Calculated properties

[DFT-r2SCAN] La2Au6Ga (P-3m1, trigonal): resistivity–mean free path product along the worst axis = 17.7 ×10⁻¹⁶ Ω m²
[DFT-r2SCAN] ZrNb2Sb (Cmcm, orthorhombic): resistivity–mean free path product along the worst axis = 34.4 ×10⁻¹⁶ Ω m²
[r²SCAN+rVV10] LaSnSb2 (C2221, orthorhombic): resistivity–mean free path product along the worst axis = 73.6 ×10⁻¹⁶ Ω m²
[DFT-r2SCAN] Sc5AuIn4 (P4/mmm): resistivity–mean free path product along the worst axis = 18.4 ×10⁻¹⁶ Ω m²